First-principles data

We ran hybrid DFT (HSE06) on missing O atom with 2 H atoms added, near the boundary of amorphous Al2O3 on amorphous InGaZnO4 (in the amorphous Al2O3, 5.1 Å away from interface 1) (remark: one site in one model; the passivant doesn't stay bonded at the defect; this method missed its lab check) and found that its +4/+2 trap level above the valence band edge of amorphous InGaZnO4 is 2.19 eV.

When near-interfacial V_O defect with one N atom added, a-SiO2 on a-InGaZnO4 (in the amorphous SiO2, 0.3 Å away from interface 1) is calculated with TASK (remark: one site in one model; one charge is only metastable; the passivant doesn't stay bonded at the defect; a nearby site is lower; a lower state of another sort isn't counted; includes a wider rearrangement of the stack; an unsure charge correction; its depth differs with its charge; the same calculation in HSE06 missed its lab check), the +4/+3 trap level above the valence band edge of amorphous InGaZnO4 is -0.06 eV.